{"compound": "dissociation of BH₃ into BH₂ and H in the gas phase", "method": "CCSD(T)//ωB97X-D3(BJ)", "remark": "not checked against measurements", "bond dissociation energy at 0 K [eV]": 4.48}
{"compound": "(101)-oriented α-cristobalite SiO₂ with 4.9 × 10¹⁴ surface Si-CH₃ groups/cm²", "system": "C atom (in C4F6; bonded to 2 C and F) of reacted hexafluorobutadiene (turned into C5H3F6 (with CH3 from the slab, on Si)), θ = 0.61 nm⁻²", "method": "HSE06 ΔSCF on r²SCAN+rVV10 geometries", "remark": "not checked against measurements; other products may be lower", "core-level C 1s binding-energy shift (relative to C bonded to 2 C and F in gaseous C4F6) [eV]": -1.60}
{"compound": "hydroxylated m-ZrO₂(-111) surface (4.5 bridging OH/nm²)", "system": "methoxo(methyl)bis(methylcyclopentadienyl)hafnium adsorbed, 1.33 nm² of surface per supercell", "method": "transition-state theory on r²SCAN+rVV10", "remark": "not checked against measurements; includes a rearrangement of the surface", "Arrhenius E_des for intact molecular desorption at 250 °C [eV]": 1.49, "lg(A/s⁻¹) for desorption of the undissociated molecule, T = 250 °C": 21.6, "log10 of the molecular desorption rate constant in s⁻¹ at 150 °C": 3.8, "log10 of the molecular desorption rate constant in s⁻¹ at 250 °C": 7.2, "log10 of the molecular desorption rate constant in s⁻¹ at 350 °C": 9.5, "log10 of the molecular desorption rate constant in s⁻¹ at 450 °C": 11.2}
{"compound": "amorphous mixed oxide of indium, gallium and zinc in the atomic proportions 2:1:1", "system": "Zn atom (bonded to 4 O at 1.89 to 2.04 Å) (the higher in coupling of 2 such), no defects, quench #7", "method": "LAK on r²SCAN geometries", "remark": "such values missed their lab check; a learned potential made the glass; the sign means little, as η is near 1", "⁶⁷Zn quadrupole coupling C_Q (eQV_zz/h) [MHz]": -15.6}
{"compound": "solid CH8BN (SMILES [BH3-][NH2+]C)", "system": "molecular solid crystallizing in Pnma with 4 formula units in the primitive cell", "method": "rev-vdW-DF2", "mean B-N bond length [Å]": 1.596, "shortest intermolecular B···H distance [Å]": 2.51, "shortest intermolecular H···H distance [Å]": 1.87, "shortest intermolecular N···B distance [Å]": 3.42}
{"compound": "bare Ru(0001)", "system": "reaction Ru(dmbd)(CO)3 → C9H9O3Ru* + H* (by C-H scission; Ru(dmbd)(CO)3 = tricarbonyl(2,3-dimethylbutadiene)ruthenium) at a full inhibitor layer of acetylacetone (enol) (bound by Hacac → C5H7O2* + ½ H2; 2.5 per nm²), less one molecule per cell,, 1.57 nm² cell", "method": "optB88-vdW//r²SCAN+rVV10", "remark": "not checked against measurements; the inhibitors move aside, over an unknown barrier", "TS energy relative to separated reactants [eV]": -0.48, "Ea from the adsorbed state [eV]": 0.42, "shift of the transition-state energy by the inhibitor, inhibited less uninhibited surface, each at its best site [eV]": 2.39, "adsorbed-product state energy with respect to the isolated reactants [eV]": -1.22}
{"compound": "amorphous InGaZnO₄", "system": "O atom (bonded to 2 In and 2 Zn; 3.02 Å from the defect) at interstitial H (charge -1; as H on metal; nearest metals Zn at 1.6 Å, Ga at 1.8 Å, Ga at 2.7 Å, In at 3.1 Å and Ga at 3.3 Å)", "method": "DFT-r2SCAN", "remark": "not checked against measurements; a learned potential made the glass; usually not the lowest form at this charge; without the cell's charged background, about 0.2 eV higher per unit of positive charge; with the core hole its sign may differ", "initial-state ΔBE(O 1s) vs. the O mean in the defect-free film [eV]": 0.40, "initial-state O 1s core-level shift (CLS) from the same atom's binding energy in the pristine structure [eV]": -0.05}
{"compound": "Mo(110) (clean surface)", "system": "O atom (in ClMoO; bonded to Mo, and to 3 Mo of the surface) of reacted MoOCl4 (split into ClMoO (on Mo) and 3 × Cl (on Mo)), θ = 0.89 nm⁻²", "method": "r²SCAN ΔSCF on r²SCAN+rVV10 geometries", "remark": "its lab check passed, but had no case like this; other products may be lower", "Fermi-referenced O 1s XPS binding energy calibrated to a single measured peak [eV]": 530.78}
{"compound": "HF adsorbed on bare Ni(111)", "system": "coverage 1.20 per nm², intact", "method": "vdW-DF2", "remark": "the same calculation in r2SCAN+rVV10 missed its lab check", "ΔE_ads (negative means binding) [eV]": -0.15}
{"compound": "surface dissociation step HCN* + * → CN* + H* on Al/Sc-terminated Al₃Sc(111)", "method": "rev-vdW-DF2", "length of the breaking C-H bond in the transition state [Å]": 1.49, "magnitude of the imaginary frequency at the transition state in the rigid-slab approximation [cm^-1]": 883, "q_ads(TS), net Bader charge [e]": -1.91, "ZPE correction to Ea,fwd [eV]": -0.14}
{"compound": "amorphous Al2O3 with 7.2 OH per nm²", "system": "reaction O-H* + SiMe2Cl2 → O-SiMe2Cl* + HCl (SiMe2Cl2 = dichlorodimethylsilane), 1.11 nm² cell", "method": "optB88-vdW//r²SCAN+rVV10", "remark": "not checked against measurements; one patch of a glass that a learned potential made; the slab has a lower form", "net reaction energy with reactants and products at infinite separation [eV]": -0.67}
{"compound": "gallium mononitride", "system": "Ge_N, total magnetization (μB): 1 for q = +4, 2 for q = +3, metastable minimum for q = +4", "method": "DD-r²SCAN", "remark": "it has rearranged away from the named sites; one charge is never the lowest (negative U); the same atoms are lower as another defect; the spin is unsure; one vibration describes it poorly; such barriers missed their lab check, and real ones can be far lower", "Eb,p (classical, CC diagram, q = +3 before capture) [eV]": 0.12}
{"compound": "Si(111), with one OH on each top Si atom", "system": "etch step (*Si)3Si(OH) + HCl(g) → (*Si)3SiCl + H2O(g) (HCl replacing OH), 1.15 nm² cell", "method": "HSE06-D3(BJ)//r²SCAN+rVV10", "remark": "r2SCAN+rVV10 missed its lab check on barriers; a higher saddle may lie on the way; a lower path may exist; the saddle covers only a later part of the step; the saddle covers only part of the step", "reverse activation barrier with respect to the adsorbed final state [eV]": 0.52}
{"compound": "(111) surface of germanium with every outermost atom terminated by a single hydrogen atom", "system": "etch step (*Ge)GeF3 + HF(g) → *GeH + GeF4(g) (HF breaking the last Ge-Ge back bond; once the site has reacted with 2 HF), simulation box with 1.25 nm² in-plane area", "method": "HSE06-D3(BJ)//r²SCAN+rVV10 with a ωB97M-V cluster correction", "remark": "not checked against measurements; a better way to the gas may need less; may include the relief of strain in an etched pit; other bonds change too; the product probably lies well above its usual form", "desorption energy E_des of the volatile product [eV]": 0.33}
{"compound": "zirconium boride", "space_group": "P6/mmm, No. 191", "system": "mode I cleavage on (0001), structure type: AlB₂, bulk layer spacing at the cut: 1.78 Å, terminations of the two faces: Zr/B", "method": "DFT-r2SCAN", "remark": "not checked against measurements; r2SCAN probably overstates the clean faces' magnetism", "relaxed W_sep (1×1 cell, total for the two surfaces) [J/m^2]": 8.01, "ideal work of separation W_sep to create two unrelaxed surfaces [J/m^2]": 8.25, "maximum traction under rigid separation [GPa]": 48.3, "opening displacement at peak traction [Å]": 0.69, "rigid W_sep per broken bond [eV]": 0.75}
{"compound": "amorphous HfO₂ with 6.7 F/nm²", "system": "reaction Hf* + 4 F* + 2 CH3OH(g) → Hf vacancy + HfF2(OCH3)2(g) + 2 HF(g) at a top Hf atom (originally bonded to 5 F and 1 O), periodic surface cell, 1.19 nm² in area", "method": "ωB97M-V//r²SCAN+rVV10", "remark": "r2SCAN+rVV10 missed its lab check on which materials etch; one patch of a glass that a learned potential made; the surface is metastable, as it has a lower form", "overall reaction energy, normalised to the number of atoms removed [eV]": 5.24}
{"compound": "gas-phase reaction YI3 + H2O → YI2(OH) + HI", "method": "transition-state theory on r²SCAN-D4//PBE0-D3(BJ)", "remark": "not checked against measurements; the saddle lies below the separated products; the reactants first form a complex; the barrier from the reactants' complex may be much higher", "log10 k_eff (s⁻¹) per molecule at 100 Pa co-reactant pressure and 200 °C": 4.6, "log10 k_eff (s⁻¹) per molecule at 100 Pa co-reactant pressure and 300 °C": 5.1, "log10 k_eff (s⁻¹) per molecule at 100 Pa co-reactant pressure and 400 °C": 5.5}
{"compound": "polar orthorhombic Hf₀.₅Zr₀.₅O₂ (space group 29) with cation-site La at 12.5% and compensating O vacancies on 3.12% of the O sublattice", "system": "fully relaxed, one Hf₁₄Zr₁₄La₄O₆₂ SQS, uniform shift-across (SA) switching path through Pbcm, O passing through the cation planes", "method": "DFT (LDA)", "remark": "the same calculation in r2SCAN+rVV10 missed its lab check; includes an atom's hop to another site; real films switch at far lower fields", "intrinsic coercive field from the maximum slope of the switching path, forward [MV/cm]": 16.2, "intrinsic switching field from the maximum slope of the energy path, backward [MV/cm]": 31.6}
{"compound": "gaseous RuF(CO)⁻", "system": "triplet, anion of: carbonylfluororuthenium", "method": "B2GP-PLYP-D3(BJ)//ωB97X-D3(BJ)", "remark": "the singlet is spin-contaminated, so the true gap is probably about twice this", "relative electronic energy of the singlet (triplet = 0) [eV]": 0.28}
{"compound": "adsorbed HfCl₄ on bare Ta(110)", "system": "0.81 intact molecules per nm²", "method": "vdW-DF2", "remark": "the same calculation in r2SCAN+rVV10 missed its lab check; partly dissociated, with a bond stretched by over 18%", "ΔE_ads (negative means binding) [eV]": -1.59}
{"compound": "InP", "space_group": "F-43m", "system": "As on In's site at the coherent twin boundary on (111), a rotation twin, charge 0", "method": "PBEsol on rescaled r²SCAN geometries (VASP)", "remark": "not checked against measurements", "segregation energy at the site closest to the fault plane (negative = bound) [eV]": -0.018, "segregation energy at the lowest-energy site near the fault (negative = bound) [eV]": -0.057}
{"compound": "one Na atom on free-standing pristine monolayer 1H-MoS2", "system": "where it lands, in a periodic sheet of 81 atoms", "method": "HSE06+rVV10 on r²SCAN+rVV10 geometries", "remark": "the spin state depends on the k-mesh", "top filled electronic level, measured from the vacuum level on the side where the atom sits [eV]": -3.75, "absolute LUMO level on the vacuum scale, atom side [eV]": -3.46}
{"compound": "Si3N4", "space_group": "P63/m", "system": "β-Si3N4-type structure, in tension along [2-1-13], other stresses relaxed", "method": "DFT-r2SCAN", "strain energy at 15% tensile strain [meV/atom]": 206.2, "strain energy at 17.5% tensile strain [meV/atom]": 271.6, "strain energy at 19.2% tensile strain [meV/atom]": 319.6, "strain energy at 20% tensile strain [meV/atom]": 340.7}
{"compound": "gaseous GeMeEt", "system": "name: ethyl(methyl)germanium", "method": "binary-encounter-Bethe (BEB) theory on Hartree-Fock orbitals with an ωB97M-V threshold", "remark": "not checked against measurements", "electron collisional ionisation rate coefficient in a Maxwellian plasma with kT_e = 2 eV [m³/s]": 7e-16, "electron collisional ionisation rate coefficient in a Maxwellian plasma with kT_e = 3 eV [m³/s]": 4.2e-15, "electron collisional ionisation rate coefficient in a Maxwellian plasma with kT_e = 5 eV [m³/s]": 2.2e-14, "electron collisional ionisation rate coefficient in a Maxwellian plasma with kT_e = 10 eV [m³/s]": 9.9e-14}
{"compound": "Ir(111), with a quarter layer of O in fcc hollows (2×2)", "system": "C atom (bonded to 3 H and C; one of 3 alike) of intact adsorbed dicobalt hexacarbonyl tert-butylacetylene, coverage 0.98 per nm²", "method": "r²SCAN ΔSCF on r²SCAN+rVV10 geometries", "remark": "its lab check passed, but had no case like this; at best metastable, as a reacted form is lower", "Fermi-referenced C 1s XPS binding energy calibrated to a single measured peak [eV]": 283.90}
{"compound": "wurtzite GaN co-doped with Ca (25% of cation sites) and Ta (12.5% of cation sites)", "system": "zero stress, one Ga₃₀Ca₁₂Ta₆N₄₈ special quasirandom structure (SQS)", "method": "DFT-PBEsol", "remark": "not checked against measurements; functionals disagree widely", "electromechanical coupling coefficient k_t² [%]": 0.9}
{"compound": "dissociation of gaseous TiCl(NH₃)⁺ into Ti(NH₃) and Cl⁺", "method": "ωB97M-V//ωB97X-D3(BJ)", "remark": "not checked against measurements", "D(0 K) [eV]": 11.99}
{"compound": "electron-induced cleavage of a free Zr(GeH₃)Cl₃ molecule into neutral ZrCl₃, the GeH₃⁺ fragment ion and 2 outgoing electrons", "method": "r²SCAN-D4//ωB97X-D3(BJ)", "remark": "not checked against measurements", "0 K thermochemical threshold energy [eV]": 10.43}
{"compound": "overall reaction Rh(CH₂CHCH₂)₃(g) + (15/2) HCHO(g) → Rh(s) + (9/2) C₂H₄(g) + (15/2) CO(g) + 6 H₂(g)", "method": "r²SCAN+rVV10//rev-vdW-DF2", "remark": "this method missed its lab check, putting depositions too far uphill", "ΔE_elec of reaction [eV]": 3.74, "Gibbs free energy of reaction at 200 °C and 1 bar partial pressure of each gas [eV]": -3.75, "Gibbs free energy of reaction at 300 °C and 1 bar partial pressure of each gas [eV]": -5.05, "Gibbs free energy of reaction at 400 °C and 1 bar partial pressure of each gas [eV]": -6.36}
{"compound": "an adlayer of atomic F on Ru/Si-terminated CsCl-type RuSi(110)", "system": "0.97 nm² cell", "method": "rev-vdW-DF2", "remark": "the surface itself rearranges", "Φ(θ = 12.3 nm⁻²) [eV]": 6.95, "adsorbate Bader charge, averaged over the adlayer, at 12.3 adsorbates/nm² [e]": -0.83}
{"compound": "Hf_Te point defect in suspended monolayer 2H-MoTe₂", "method": "r²SCAN+rVV10", "remark": "such values missed their lab check", "(+/0) charge transition level above the VBM [eV]": -0.02, "(+/0) charge transition level below the CBM [eV]": 1.19, "(+1/0) transition level referenced to vacuum [eV]": -5.10}
{"compound": "cubic diamond (carbon)", "system": "Ga_C, μ_tot(q = 0) = 1 μB, μ_tot(q = -1) = 0 μB", "method": "DFT-r2SCAN", "remark": "the carrier changes its orbital on the way; from an extrapolated curve; such barriers missed their lab check, and real ones can be far lower", "Eb,p (classical, CC diagram, q = -1 before capture) [eV]": 1.54}